## rock-salt TiN (Fm-3m)
r²SCAN results
DOS near EF (about ±0.2 eV): 0.408 states/eV per atom
avg. Fermi velocity vF: 7.259 10⁵ m/s
direction-averaged ωp: 7.849 eV
ρ0λ averaged over transport directions: 6.037 10⁻¹⁶ Ω m²
measured: plasma energy = 7 eV

## ZnCo (Pm-3m)
PBEsol results
DOS near EF (about ±0.2 eV): 1.433 states/eV per atom
avg. Fermi velocity vF: 2.113 10⁵ m/s
electron spin polarization in an energy window around EF: -82.07 %
Hill shear modulus: 71.67 GPa
polycrystalline Young's modulus (Hill): 190.7 GPa
elastic stiffness coefficient c11: 217.6 GPa